Calculated properties

compound	case	theory	remark	result
amorphous In-Ga-Zn-O (In:Ga:Zn = 4:1:1)	Zn atom (bonded to 4 O; 3.00 Å from the defect) at an O vacancy (charge +2; the missing O was bonded to 2 In and 1 Ga; nearest metals In at 2.3 Å, Ga at 2.6 Å, In at 2.8 Å, Zn at 3.0 Å and In at 3.8 Å)	r2SCAN	such values missed their lab check; a learned potential made the glass	⁶⁷Zn quadrupolar coupling constant C_Q -27.2 MHz; EFG tensor asymmetry 0.27
amorphous ternary oxide containing indium and zinc in a mole ratio of 1 to 2	Zn atom (bonded to 4 O at 1.94 to 1.97 Å), defect-free, quenched sample 3	LAK on r²SCAN geometries	such values missed their lab check; a learned potential made the glass	⁶⁷Zn quadrupolar coupling constant C_Q 9.3 MHz
amorphous In-Ga-Zn oxide (In:Ga:Zn = 1:1:4)	Zn atom (bonded to 3 O and 1 H; to 4 O without the defect; 1.67 Å from the defect) at an O vacancy holding two H (charge 0; as two H on metals; the missing O was bonded to 2 In and 2 Zn; nearest metals In at 2.0 Å, Zn at 2.1 Å, Zn at 2.2 Å, In at 2.9 Å and Ga at 3.1 Å)	r2SCAN	such values missed their lab check; a learned potential made the glass	⁶⁷Zn quadrupolar coupling constant C_Q 28.5 MHz; EFG tensor asymmetry 0.58
amorphous ternary oxide containing indium and zinc in a mole ratio of 5 to 1	Zn atom (bonded to 5 O; to 4 O without the defect; 2.25 Å from the defect) at an O vacancy (charge +2; the missing O was bonded to 2 In and 1 Zn; nearest metals Zn at 2.3 Å, In at 2.3 Å, In at 2.5 Å, Zn at 3.0 Å and Zn at 3.1 Å)	r2SCAN	such values missed their lab check; a learned potential made the glass	⁶⁷Zn quadrupolar coupling constant C_Q 27.5 MHz; EFG tensor asymmetry 0.37
amorphous ternary oxide containing gallium and zinc in a mole ratio of 1 to 2	Zn atom (bonded to 3 O and 1 H; to 4 O without the defect; 1.70 Å from the defect) at an O vacancy holding one H (charge -1; as H on metal; the missing O was bonded to 4 Zn; nearest metals Zn at 1.7 Å, Zn at 2.0 Å, Zn at 2.3 Å, Zn at 2.7 Å and Zn at 3.3 Å)	LAK on r²SCAN geometries	such values missed their lab check; a learned potential made the glass; it may ionize in a larger cell; metals trap two of the electrons, and in HSE06 such forms are almost never as stable as charge +1; includes a lasting rearrangement of the glass	⁶⁷Zn quadrupolar coupling constant C_Q 22.0 MHz
amorphous In-Ga-Zn-O (In:Ga:Zn = 5:1:3)	Zn atom (bonded to 4 O; 1.76 Å from the defect) at an O vacancy (charge +2; the missing O was bonded to 2 In and 2 Zn; nearest metals Zn at 1.8 Å, Zn at 2.0 Å, In at 2.4 Å, In at 2.4 Å and Ga at 3.1 Å)	HSE06 on r²SCAN geometries	such values missed their lab check; a learned potential made the glass; includes a lasting rearrangement of the glass	⁶⁷Zn quadrupolar coupling constant C_Q -24.0 MHz
amorphous In-Ga-Zn-O (In:Ga:Zn = 1:3:6)	Zn atom (with a share of the trapped electrons; neighbours O at 1.95, 2.06 and 2.10 Å; nearest metal Zn at 2.42 Å; 2.85 Å from the defect) at interstitial H (charge -1; as a hydroxyl; nearest metals Zn at 2.6 Å, Zn at 2.7 Å, Zn at 2.9 Å, Ga at 3.0 Å and In at 3.2 Å)	r2SCAN	such values missed their lab check; a learned potential made the glass; it may ionize in a larger cell; metals trap two of the electrons, and in HSE06 such forms are almost never as stable as charge +1	⁶⁷Zn quadrupolar coupling constant C_Q -19.9 MHz; EFG tensor asymmetry 0.70
amorphous ternary oxide containing indium and zinc in a mole ratio of 1 to 5	Zn atom (bonded to 4 O; 3.56 Å from the defect) at interstitial H (charge -1; as a hydroxyl; nearest metals Zn at 2.4 Å, Zn at 2.4 Å, Zn at 2.6 Å, Zn at 2.8 Å and In at 2.9 Å)	LAK on r²SCAN geometries	such values missed their lab check; a learned potential made the glass; it may ionize in a larger cell; metals trap two of the electrons, and in HSE06 such forms are almost never as stable as charge +1	⁶⁷Zn quadrupolar coupling constant C_Q 19.4 MHz
amorphous In-Ga-Zn-O (In:Ga:Zn = 5:1:6)	Zn atom (bonded to 4 O; 3.27 Å from the defect) at an O vacancy holding one H (charge +1; as H on metal; the missing O was bonded to 1 In and 2 Zn; nearest metals Zn at 1.9 Å, Zn at 2.0 Å, In at 2.3 Å, Zn at 2.8 Å and Zn at 3.1 Å)	LAK on r²SCAN geometries	such values missed their lab check; a learned potential made the glass; includes a lasting rearrangement of the glass	⁶⁷Zn quadrupolar coupling constant C_Q 26.6 MHz
amorphous In-Ga-Zn-O (In:Ga:Zn = 1:2:1)	Zn atom (bonded to 4 O at 1.94 to 2.02 Å), defect-free, quenched sample 8	r²SCAN with semicore states	such values missed their lab check; a learned potential made the glass	⁶⁷Zn quadrupolar coupling constant C_Q 16.5 MHz
amorphous ternary oxide containing indium and zinc in a mole ratio of 2 to 1	Zn atom (bonded to 5 O at 1.96 to 2.19 Å), defect-free, quenched sample 4	LAK on r²SCAN geometries	such values missed their lab check; a learned potential made the glass	⁶⁷Zn quadrupolar coupling constant C_Q -18.6 MHz
amorphous In-Ga-Zn-O (In:Ga:Zn = 3:1:2)	Zn atom (bonded to 5 O; 3.06 Å from the defect) at an O vacancy holding two H (charge 0; as two H on metals; the missing O was bonded to 2 In, 1 Ga and 1 Zn; nearest metals In at 2.0 Å, In at 2.2 Å, Ga at 2.3 Å, Zn at 2.8 Å and Ga at 3.3 Å)	r2SCAN	such values missed their lab check; a learned potential made the glass; includes a lasting rearrangement of the glass	⁶⁷Zn quadrupolar coupling constant C_Q 12.6 MHz; EFG tensor asymmetry 0.57
amorphous form of InGaZnO₄	Zn atom (bonded to 4 O; 3.59 Å from the defect) at interstitial H (charge +1; as a hydroxyl; nearest metals In at 2.5 Å, Zn at 2.5 Å, Zn at 2.5 Å, Ga at 2.8 Å and Zn at 3.1 Å)	r2SCAN	such values missed their lab check; a learned potential made the glass	⁶⁷Zn quadrupolar coupling constant C_Q 20.8 MHz; EFG tensor asymmetry 0.46
amorphous In-Zn oxide (In:Zn = 1:3)	Zn atom (bonded to 4 O; 2.96 Å from the defect) at an O vacancy (charge 0; the missing O was bonded to 1 In and 3 Zn; nearest metals Zn at 1.5 Å, Zn at 1.5 Å, In at 2.1 Å, Zn at 2.5 Å and Zn at 3.0 Å)	r2SCAN	such values missed their lab check; a learned potential made the glass; it may ionize in a larger cell	⁶⁷Zn quadrupolar coupling constant C_Q 32.1 MHz; EFG tensor asymmetry 0.16
amorphous Ga-Zn oxide (Ga:Zn = 1:5)	Zn atom (bonded to 4 O; 2.57 Å from the defect) at interstitial H (charge -1; as a hydroxyl; nearest metals Zn at 2.5 Å, Zn at 2.6 Å, Zn at 2.7 Å, Zn at 2.8 Å and Zn at 2.9 Å)	r2SCAN	such values missed their lab check; a learned potential made the glass; metals trap two of the electrons, and in HSE06 such forms are almost never as stable as charge +1; includes a lasting rearrangement of the glass; the sign means little, as η is near 1	⁶⁷Zn quadrupolar coupling constant C_Q -14.5 MHz; EFG tensor asymmetry 0.92
amorphous In-Ga-Zn oxide (In:Ga:Zn = 4:2:3)	Zn atom (bonded to 3 O; to 5 O without the defect; 1.95 Å from the defect) at an O vacancy holding one H (charge -1; as H on metal; the missing O was bonded to 1 In, 1 Ga and 2 Zn; nearest metals Ga at 1.7 Å, Zn at 1.9 Å, Zn at 1.9 Å, In at 2.6 Å and Ga at 3.2 Å)	HSE06 on r²SCAN geometries	such values missed their lab check; a learned potential made the glass; metals trap two of the electrons, and in HSE06 such forms are almost never as stable as charge +1	⁶⁷Zn quadrupolar coupling constant C_Q 17.4 MHz